{"formula": "solid Ta(iPr-guan)(C5Me5)(NtBu)", "case": "molecular solid, space group: P21/c, formula units per primitive cell: 4", "xc": "r2SCAN-D4//rev-vdW-DF2", "remark": "the same calculation in rev-vdW-DF2 missed its lab check on differences between like compounds", "static sublimation energy without vibrational contributions [kJ/mol]": 117.1, "approximate solid-to-gas enthalpy change at 298 K (static energy change − 2RT) [kJ/mol]": 112.1, "D4 London dispersion contribution to the sublimation energy (no vibrations) [kJ/mol]": 84.9}
{"formula": "crystalline Mn(C11H12N)(CO)3", "case": "molecular solid, space group: P-1, formula units per primitive cell: 2", "xc": "r2SCAN+rVV10//rev-vdW-DF2", "remark": "the same calculation in rev-vdW-DF2 missed its lab check on differences between like compounds", "static sublimation energy without vibrational contributions [kJ/mol]": 123.3, "molar enthalpy of sublimation at T = 298 K [kJ/mol]": 118.2}
{"formula": "the sublimation In2(C8H15N2)2(Et)4(s) → In2(C8H15N2)2(Et)4(g) (C8H15N2 has SMILES CCC(C)N=C1CCC[N-]1)", "case": "molecular crystal, space group P21/c, 2 formula units per primitive cell, hypothetical packing copied from the Al analogue", "xc": "r2SCAN-D4//rev-vdW-DF2", "remark": "the same calculation in rev-vdW-DF2 missed its lab check on differences between like compounds; the real compound may be bridged, and far less volatile", "static sublimation energy without vibrational contributions [kJ/mol]": 148.2, "approximate solid-to-gas enthalpy change at 298 K (static energy change − 2RT) [kJ/mol]": 143.3, "D4 London dispersion contribution to the sublimation energy (no vibrations) [kJ/mol]": 102.1}
{"formula": "solid Ti(C15H39N4Si3)(NHtBu) (C15H39N4Si3 has SMILES C[Si](C)(C)[N-]CCN(CC[N-][Si](C)(C)C)CC[N-][Si](C)(C)C)", "case": "molecular crystal, space group Cc, 2 formula units per primitive cell, hypothetical packing copied from the Zr analogue, an ordered model of a disordered crystal", "xc": "r2SCAN+rVV10//rev-vdW-DF2", "remark": "the same calculation in rev-vdW-DF2 missed its lab check on differences between like compounds", "static sublimation energy without vibrational contributions [kJ/mol]": 138.1, "molar enthalpy of sublimation at T = 298 K [kJ/mol]": 135.5}
{"formula": "solid Dy(C12H26N5)(C5H5)2 (C12H26N5 has SMILES CC(C)N=C(N=C(N(C)C)N(C)C)[N-]C(C)C)", "case": "molecular solid, space group: P-1, formula units per primitive cell: 2", "xc": "r2SCAN+rVV10//rev-vdW-DF2", "remark": "the same calculation in rev-vdW-DF2 missed its lab check on differences between like compounds", "static sublimation energy without vibrational contributions [kJ/mol]": 155.4, "approximate solid-to-gas enthalpy change at 298 K (static energy change − 2RT) [kJ/mol]": 150.4}
{"formula": "solid AlBi(tBu)3(Et)3", "case": "molecular solid, space group: P21/c, formula units per primitive cell: 4", "xc": "rev-vdW-DF2", "remark": "this method missed its lab check on differences between like compounds; this functional's sublimation energies depend on the pseudopotentials", "static sublimation energy without vibrational contributions [kJ/mol]": 125.0, "approximate solid-to-gas enthalpy change at 298 K (static energy change − 2RT) [kJ/mol]": 120.1, "intermolecular cohesive energy (molecules fixed in their crystal conformation) [kJ/mol]": 127.4, "intramolecular energy change on going from the crystal conformation to the relaxed gas-phase conformation [kJ/mol]": -2.4}
{"formula": "formation of PtCCl2O(g) from 1/2 Pt2(CO)2Cl4(s)", "case": "molecular solid, space group: P42/m, formula units per primitive cell: 2", "xc": "rev-vdW-DF2", "remark": "this method missed its lab check on differences between like compounds; this functional's sublimation energies depend on the pseudopotentials", "static sublimation energy without vibrational contributions [kJ/mol]": 159.5, "molar enthalpy of sublimation at T = 298 K [kJ/mol]": 154.0}
{"formula": "solid Er(bipy)(C8H4F3O3)3 (C8H4F3O3 has SMILES O=C(C=C([O-])C(F)(F)F)c1ccco1)", "case": "molecular crystal, space group P21/c, 4 formula units per primitive cell, an ordered model of a disordered crystal", "xc": "PBE0-D4//rev-vdW-DF2", "remark": "the same calculation in rev-vdW-DF2 missed its lab check on differences between like compounds", "static sublimation energy without vibrational contributions [kJ/mol]": 221.3, "approximate solid-to-gas enthalpy change at 298 K (static energy change − 2RT) [kJ/mol]": 216.3, "D4 London dispersion contribution to the sublimation energy (no vibrations) [kJ/mol]": 221.6}
{"formula": "solid Zr(C8H14NO2)2(NEt2)2 (C8H14NO2 has SMILES COCCN=C(C)C=C(C)[O-])", "case": "molecular crystal, space group P21/c, 4 formula units per primitive cell", "xc": "r2SCAN+rVV10//rev-vdW-DF2", "remark": "the same calculation in rev-vdW-DF2 missed its lab check on differences between like compounds", "static sublimation energy without vibrational contributions [kJ/mol]": 165.9, "approximate solid-to-gas enthalpy change at 298 K (static energy change − 2RT) [kJ/mol]": 161.0}
{"formula": "sublimation 1/2 Mg2(C9H21Si2)4(s) → MgC18H42Si4(g) (C9H21Si2 has SMILES C[Si](C)(C)C=C[CH-][Si](C)(C)C)", "case": "molecular crystal, P21, Z = 2 (primitive cell)", "xc": "rev-vdW-DF2", "remark": "this method missed its lab check on differences between like compounds; this functional's sublimation energies depend on the pseudopotentials", "static sublimation energy without vibrational contributions [kJ/mol]": 164.1, "approximate solid-to-gas enthalpy change at 298 K (static energy change − 2RT) [kJ/mol]": 159.1}
{"formula": "solid Y(hmds)(C5Me5)2", "case": "hypothetical P-3 molecular crystal with 6 formula units in the primitive cell, packing taken from the La analog", "xc": "r2SCAN+rVV10//rev-vdW-DF2", "remark": "the same calculation in rev-vdW-DF2 missed its lab check on differences between like compounds", "static sublimation energy without vibrational contributions [kJ/mol]": 151.3, "approximate solid-to-gas enthalpy change at 298 K (static energy change − 2RT) [kJ/mol]": 146.3}
{"formula": "solid Er(C2H12B2N)3(thf) (C2H12B2N has SMILES [BH3-][N+]([BH3-])(C)C)", "case": "molecular crystal, space group Pca21, 8 formula units per primitive cell, an ordered model of a disordered crystal", "xc": "r2SCAN-D4//rev-vdW-DF2", "remark": "the same calculation in rev-vdW-DF2 missed its lab check on differences between like compounds", "static sublimation energy without vibrational contributions [kJ/mol]": 115.5, "approximate solid-to-gas enthalpy change at 298 K (static energy change − 2RT) [kJ/mol]": 110.6, "D4 London dispersion contribution to the sublimation energy (no vibrations) [kJ/mol]": 78.3}
{"formula": "solid Bi(C8H18PS2)3 (C8H18PS2 has SMILES CC(C)CP(=S)([S-])CC(C)C)", "case": "molecular solid, space group: P21/c, formula units per primitive cell: 4", "xc": "PBE0-D4//rev-vdW-DF2", "remark": "the same calculation in rev-vdW-DF2 missed its lab check on differences between like compounds", "static sublimation energy without vibrational contributions [kJ/mol]": 174.1, "approximate solid-to-gas enthalpy change at 298 K (static energy change − 2RT) [kJ/mol]": 169.2, "D4 London dispersion contribution to the sublimation energy (no vibrations) [kJ/mol]": 197.6}
{"formula": "solid Ni(C9H21Si2)2 (C9H21Si2 has SMILES C[Si](C)(C)C=C[CH-][Si](C)(C)C)", "case": "crystalline molecular solid, P21/c, 4 formula units per primitive unit cell, crystallographic disorder removed in the model", "xc": "PBE0-D4//rev-vdW-DF2", "remark": "the same calculation in rev-vdW-DF2 missed its lab check on differences between like compounds", "static sublimation energy without vibrational contributions [kJ/mol]": 111.0, "approximate solid-to-gas enthalpy change at 298 K (static energy change − 2RT) [kJ/mol]": 106.0, "D4 London dispersion contribution to the sublimation energy (no vibrations) [kJ/mol]": 131.2}